{"compound": "Ti2CoCuAl4", "space_group": "R-3m", "method": "EAM (force field)", "volume [A^3/atom]": 16}
{"compound": "C6H2B2Cl2Te4", "space_group": "P-1", "system": "at 2 GPa", "method": "HSE06+D3", "density ρ [g/cm3]": 3.748, "mean NN distance [Å]": 1.573, "mean distance between the tellurium site and the 2 closest atoms [Å]": 2.103}